* SrY₄Si₃O₁₃ [P6₃, No. 173]: DFT (r2SCAN) strontium electric field gradient (Vzz) -5.37 ×10²¹ V/m², ηQ(Sr) 0.00, magnitude of the Sr quadrupole coupling constant 39.6 MHz, frequency of the uppermost Sr NQR line 6.60 MHz, silicon electric field gradient (Vzz) 0.90 ×10²¹ V/m², ηQ(Si) 0.92
* LaAu2Zn6 [P4/mmm]: DFT (r2SCAN) ratio of absorption cross-section to particle volume for a small sphere suspended in water at wavelengths of 400 to 700 nm 12 μm²/μm³, ratio of absorption cross-section to particle volume for a small sphere suspended in water at wavelengths of 700 to 1350 nm 4.4 μm²/μm³
* CsCu₂F₅ [P2₁/c, No. 14]: r2SCAN+U average volume of cesium atoms by Bader partitioning 33.5 Å^3, average volume of copper atoms by Bader partitioning 9.8 Å^3, average volume of fluorine atoms by Bader partitioning 14.0 Å^3
* Ho₄RhIn [F4̄3m, No. 216]: DFT (r2SCAN) ratio of absorption cross-section to particle volume for a small sphere suspended in water at wavelengths of 400 to 700 nm 15 μm²/μm³, ratio of absorption cross-section to particle volume for a small sphere suspended in water at wavelengths of 700 to 1350 nm 5.6 μm²/μm³
* YIr₂CuB [P4/mmm, No. 123]: DFT (r2SCAN) unscreened intraband plasma energy 3.85 eV, smallest principal value of unscreened ħω_p 3.28 eV, lowest bulk plasmon energy 14.45 eV, solar absorptance at zero transmittance 51 %, light transmittance τv of a 10 nm layer 23 %, hyperbolic spectral bandwidth Δ(ħω) 0.00 eV
* Cs₄AuH₂Cl [P2/m, No. 10]: r2SCAN+rVV10 Cl 3p orbital occupancy per atom 5.8, occupied Cl 3p band centre relative to the VBM -2.58 eV
* Na₂CuHgCl₆ [P1, No. 1]: r2SCAN+U+rVV10 total magnetic moment per atom 0.0 μB/atom
* C9H12BIO5 [P-1]: r2SCAN+rVV10 shear modulus μ 6.5 GPa, Young's modulus E 17.1 GPa, Poisson coefficient 0.31, density 2.04 g cm⁻³, modulus of hydrostatic compression 13.7 GPa, universal anisotropic index 4.6
* Fr₃Sb [P6₃/mmc, No. 194]: r2SCAN+rVV10 volume 57 Å3/atom
* PuPt2 [Fd-3m]: DFT (r2SCAN) total magnetic moment per atom 1.7 μB/atom
* CuAgAuZn2 [Cmcm]: DFT (r2SCAN) reflectivity for light of wavelength 450 nm 60 %, reflectivity for light of wavelength 550 nm 67 %, reflectivity for light of wavelength 633 nm 81 %, reflectivity for light of wavelength 650 nm 83 %
* D024 ZrPt3 [P63/mmc]: DFT (r2SCAN) Zr 4d partial density of states at the Fermi level per eV per Zr atom 0.072, Pt 5d partial density of states at the Fermi level per eV per Pt atom 0.068
* La₂MgPt₄Si₃ [P4̄m2, No. 115]: DFT (r2SCAN) (remark: metallic, and in good metals electrons carry most of the heat) B/G 3.29, speed of longitudinal sound waves 4.31 km s⁻¹, S-wave velocity VS 2.01 km s⁻¹, average sound velocity 2.26 km s⁻¹, Debye characteristic temperature 253 K, κ_min 0.65 W m⁻¹ K⁻¹
* Tl2(C2H2O4)(C2O4) [P21/c]: r2SCAN+rVV10 CBM effective mass 3.10 m_0
* IrGaGe2 [Cmcm]: DFT (r2SCAN) avg. Im ε_inter for λ from 800 to 2500 nm 20
* Cs₂PbSn₂Se₄ [C2/m, No. 12]: r2SCAN+rVV10 splitting of the top two valence bands 0.72 eV